First-principles data

ZnTiN2 [I-42d] | optB88-vdW | mean electron effective mass 0.75 electron masses
K2ThSb2 [P-3m1] | DFT (LDA) | mean electron effective mass 0.61 electron masses